1. tetragonal silicon disulfide, (110) surface, 9.5 Å film: PBE+D3 (remark: doubtful: it includes the strain energy of another functional's geometry) specific surface energy 0.71 J/m²
2. Hf2TeSO10 (Pmc21): GGA-PBE (remark: doubtful: the cell and its end members may not have kept one structure) HfSO5–HfTeO5 mixing energy (Pnma endmembers as reference) 38.92 meV per atom